Simulation summary

- CdS in R3m, neutral H in an interstitial position, 24-atom cell, S-rich: MACE-MPA-0 (machine-learned potential) ΔE_f 1.01 eV
- Ag7Al in P-1, neutral N interstitial, 24-atom cell, Ag-rich: DFT-LDA (remark: doubtful: it includes the strain energy of another functional's geometry) ΔE_f 1.13 eV
- Al3Ga2BAs6 in Pm, neutral Al vacancy (site 2 of 3), 24-atom cell, from the pure elements: DFT-LDA (remark: doubtful: it includes the strain energy of another functional's geometry) ΔE_f 3.38 eV
- Cu4Ag5 in P-3m1, neutral N in an interstitial position, 36-atom cell, Cu-rich: r²SCAN+D3(BJ) ΔE_f 0.84 eV
- Sb6S4Se2Te3, neutral Sb antisite on the S site (site 3 of 4) in a sheet, 30-atom cell, from the pure elements: PET-OMat-S (machine-learned potential) ΔE_f 0.81 eV
- Zr2Pd3NiAl2 in P3m1, neutral Ni vacancy, 32-atom cell, from the pure elements: MACE-MPA-0 (machine-learned potential) ΔE_f 1.88 eV
- MgAu5Al in P4/mmm, neutral Mg vacancy, 28-atom cell, from the pure elements: GGA-PBEsol (remark: doubtful) ΔE_f 2.28 eV
- Zr2Cu2GeSiAs2 in P-4m2, neutral As-on-Cu antisite (site 2 of 2), 32-atom cell, from the pure elements: GGA-PBEsol ΔE_f 2.46 eV